## 2×1-reconstructed Si(100) slab with both atoms of every dimer singly Cl-terminated, surface Si atom (bonded to 4 Si, and to Ru of the adsorbate; 4.2 Å below the adsorbate-free surface's top heavy atom) beside reacted RuO4 (split into Ru (on Si) and 4 × O (on Si)), adsorbed at a surface density of 0.85 × 10¹⁴ per cm²
r2SCAN+rVV10 results
remark: other products may be lower
minimum Si–Si bond length: 2.31 Å
max. Si-Si bond distance: 2.48 Å
bond length between surface Si and adsorbate Ru: 2.42 Å

## clean (001) face of TiSi2 in the C54 structure, surface Si atom (bonded to 2 Si and 4 Ti, and to O and Mo of the adsorbate; 0.2 Å below the adsorbate-free surface's top heavy atom) beside reacted MoO2Cl2 (split into ClMoO2 (on Si and Ti) and Cl (on Ti)), adsorbed at a surface density of 0.64 × 10¹⁴ per cm²
r2SCAN+rVV10 results
remark: the thin slab distorts; the surface is metastable, as it has a lower form; other products may be lower
minimum Si–Si bond length: 2.42 Å
max. Si-Si bond distance: 2.56 Å
minimum bond distance r_min(Si–Ti): 2.52 Å
longest Si–Ti bond length: 3.08 Å
bond length between surface Si and adsorbate O: 1.85 Å
bond length between surface Si and adsorbate Mo: 2.34 Å